{"compound": "B diffusion along the Σ9 (114)[11̄0] STGB in bcc Mo", "method": "RPBE", "remark": "the same calculation in r2SCAN missed its lab check", "energy of the substitutional B above the most stable state of B there [eV]": 1.34, "energy of the interstitial B above the most stable state of B there [eV]": 0.00}